Simulation summary

crystal	symmetry	case	functional	remark	log₁₀(N<sub>vac</sub>/N<sub>host</sub>) for a trapped Cl fraction of 0.5 at T = 100 °C	log₁₀(N<sub>vac</sub>/N<sub>host</sub>) for a trapped Cl fraction of 0.5 at T = 400 °C	log₁₀(N<sub>vac</sub>/N<sub>host</sub>) for a trapped Cl fraction of 0.5 at T = 800 °C
MoSi2	I4/mmm	Cl trapped at a vacancy of Si	PBEsol on rescaled r2SCAN geometries	not checked against measurements	-92.3	-51.3	-32.3